DFT results

compound	symmetry	system	functional	partial charge on hydrogen from Bader analysis [e]	minimum H-C distance [angstrom]	out-of-plane expansion at the sheet [angstrom]
SiC	P63mc	cleavage through a sheet of interstitial H in the (0001) plane, 4H polytype, 6.1 H per nm² or 1 per 2 primitive cells of the plane, neutral cell, cut between atomic planes 1.89 Å apart, with Si outermost on one side and C on the other, with H in the crystal before cleaving	DFT-r2SCAN	-0.07	1.102	0.38